monoclinic Cs2ZnSiTe4 (space group P2/c) by r2SCAN+rVV10 => ρ_calc 4.62 g/cc, decomposition energy (negative if stable) -4 meV per atom, cohesive energy (E_coh) 3.03 eV atom⁻¹
monoclinic BaN (space group C2/m) by r2SCAN meta-GGA => calculated band gap E_g 0.00 eV
trigonal ScF2 (space group P-3m1) by r2SCAN+rVV10 => volume per atom 13.4 Å³/atom
hexagonal LuAuPb (space group P63mc) by r2SCAN meta-GGA => calculated band gap E_g 0.00 eV
monoclinic ZrIBr (space group C2/m) by r2SCAN+rVV10 => magnetic moment per atom 0.00 Bohr magnetons per atom
C4H5O2N3 (space group P1) by r2SCAN+D4 => calculated minimum direct energy gap 2.50 eV
monoclinic NaBiP2Se6 (space group P21) by r2SCAN meta-GGA => volume per atom 26.2 Å³/atom
RuBe3 (space group Fm-3m) by r2SCAN meta-GGA => ρ_calc 5.66 g/cc, cohesive energy (E_coh) 4.64 eV atom⁻¹, electronic DOS g(E_F) 0.264 per eV per atom
rhombohedral HgScO2 (space group R-3m) by r2SCAN+rVV10 => smallest eigenvalue of the plasma frequency tensor 2.95 eV, α_sol (flat surface) 68 %, localised surface plasmon Q factor (−ε_1/ε_2) for 633 nm light 0.00, R(633 nm) 14 %, ΔR between polarizations at 633 nm 7 points
tetragonal LiIn2PS2 (space group I-4m2) by r2SCAN+rVV10 => calculated band gap E_g 1.66 eV
Bi2Te3 (space group Immm) by r2SCAN+rVV10 => enthalpy of formation -0.17 eV atom⁻¹ [experiment: Bi2Te3 (rhombohedral, R-3m): formation enthalpy = -18.7 kcal/mol (298 K)]
tetragonal La2CuSb2 (space group P-4m2) by r2SCAN+rVV10 => volume per atom 28.5 Å³/atom
rhombohedral MoAl3B8 (space group R-3m) by r2SCAN meta-GGA => magnetic moment per atom 0.00 Bohr magnetons per atom
rhombohedral Sr2CaPd2 (space group R-3) by r2SCAN meta-GGA => ρ_calc 4.85 g/cc, decomposition energy (negative if stable) -8 meV per atom, cohesive energy (E_coh) 3.35 eV atom⁻¹, electronic DOS g(E_F) 0.34 per eV per atom
CaMgOsH6 (space group F-43m) by r2SCAN meta-GGA => Raman efficiency of the most intense line between 1800 and 2800 cm⁻¹ 635.7 10⁻⁹ per cm and steradian
orthorhombic HgBr2 (space group Cmc21) by r2SCAN, averaged at 300 K => direction-averaged hole mass 1.87 m₀
tetragonal La2InGe2 (space group P4/mbm) by r2SCAN meta-GGA => G 35 GPa, E 88 GPa
cubic Na2ZnH4 (space group Fd-3m) by r2SCAN meta-GGA => calculated band gap E_g 2.88 eV
PdBi (space group P63/mmc) by linear response in PBEsol => dimensionless e-ph coupling constant 0.47
PtBeGe (space group F-43m) by DFT (PBE) => volume per atom 15.7 Å³/atom
tetragonal Sr2CuO2Cl2 (space group I4/mmm), element: O, hole: whole by r2SCAN meta-GGA => energy separation from the first inflection point to the first maximum 0.5 eV
monoclinic CaPbO3 (space group C2/m) by r2SCAN meta-GGA => magnetic moment per atom 0.00 Bohr magnetons per atom
tetragonal LiBTe2 (space group I-42d) by r2SCAN+rVV10 => ρ_calc 4.89 g/cc, decomposition energy (negative if stable) 176 meV per atom, cohesive energy (E_coh) 3.50 eV atom⁻¹
orthorhombic CaMgIn (space group Pnma) by r2SCAN, from the optical spectrum => intraband plasma frequency 3.48 eV